amorphous InGaZnO4, H atom (neighbours Zn at 1.78 Å (which has 4 O), Zn at 1.84 Å (4 O); nearest O at 2.36 and 2.58 Å) with the most spin in its sphere at an O vacancy holding two H (charge +1; as two H on metals; the missing O was bonded to 2 In, 1 Ga and 1 Zn; nearest metals Ga at 2.1 Å, In at 2.2 Å, Zn at 2.3 Å, In at 2.5 Å and Zn at 3.2 Å) by r2SCAN (remark: a learned potential made the glass; the structure isn't a minimum in HSE06; this form is never the stable one in HSE06) → one-third of the trace of the ¹H hyperfine tensor 739 MHz, principal hyperfine parameter A_ii of ¹H (smallest in magnitude) 737 MHz, ¹H HFCC (intermediate-magnitude principal component) 739 MHz, ¹H hyperfine interaction along the principal axis of strongest coupling 740 MHz